Calculated properties

Calculations on cubic Fe$_9$Co$_7$ in Pm-3m, cubic with LDA yield a density of states within about 0.4 eV of the Fermi energy of 0.906 states/eV per atom, a DOS spin polarization near E$_F$ of -45.17 % and a largest atomic spin magnetic moment of 2.548 Bohr magnetons.
With r2SCAN+rVV10, we obtain for a sheet of BN in P-6m2 (3 layers) an ionization potential (IP) of 6.01 eV.
With HSE06@PBE, we obtain for the (100) surface of tetragonal SnSi$_2$Ge$_3$ in I-4m2, tetragonal (H-capped slab of thickness 8.1 Å) an ionization potential (IP) of 4.70 eV.
Calculations on a neutral nickel vacancy in cubic PtCuNi in F-43m, cubic (24-atom simulation cell) with rSCAN yield a density of states within about 0.4 eV of the Fermi energy of 0.967 states/eV per atom, a DOS spin polarization near E$_F$ of -59.04 %, a total magnetization of the cell of 7.239 Bohr magnetons and a largest atomic spin magnetic moment of 1.045 Bohr magnetons.
Calculations on an isolated sheet of rhombohedral Bi$_2$Se$_3$ (layer count 2) with r²SCAN yield an EA of 5.03 eV.
Calculations on Ga substituting for Pd in Li2CdPd in Fm-3m (1 in 8) with revPBE (remark: doubtful: it includes the strain energy of another functional's geometry) yield an energy of substitution of 0.54 eV.
Calculations on a sheet of Sb2SeTe2 in R3m (2 layers) with HSE06@PBE (remark: doubtful) yield an ionization potential (IP) of 4.50 eV.
Calculations on the (100) surface of tetragonal ordered Sc$_{0.75}$In$_{0.25}$N in I4/mmm, tetragonal (thickness t = 6.8 Å) with HSE03 yield an ionization potential (IP) of 4.37 eV.
With PET-MAD-S 1.6 (machine-learned potential), we obtain for the (11-20) surface of rhombohedral Ba$_2$HF$_3$ in R3m, rhombohedral (thickness t = 8.7 Å) a surface energy per unit area of 0.49 J/m^2.
With PBE, we obtain for carbon at the nitrogen position (next to 6 In) in trigonal ScInAlN$_3$ in P-3m1, trigonal (1 out of 24) an energy of substitution of 2.73 eV.
Calculations on the (110) surface of cubic BAs in F-43m (6.8 Å film) with PBEsol+D3 yield an EA of 4.70 eV.
Calculations on cubic CuAg$_3$Br$_4$ in P-43m, cubic with PBE yield a m$_e$* of 0.17 m_0.
Calculations on the (11-20) surface of CuPt-type In$_{0.5}$Ga$_{0.5}$P (thickness t = 8.0 Å) with LDA yield an EA of 4.23 eV.
Calculations on tetragonal B$_2$TaNbO$_8$ in I-4m2, tetragonal with MACE-MPA-0+D3(BJ) (machine-learned potential) yield a transverse sound velocity v$_t$ of the polycrystalline aggregate of 4.652 km/s and a Debye temperature Θ$_D$ from the average sound velocity of 741.0 K.
Calculations on monoclinic In$_4$PSb$_2$As in Pm, monoclinic with PBEsol yield a computed band gap of 0.00 eV.
Calculations on the (11-20) surface of trigonal Hg$_2$ZnS$_2$Se in P3m1, trigonal (thickness t = 6.2 Å) with HSE06 yield an ionization potential (IP) of 6.26 eV.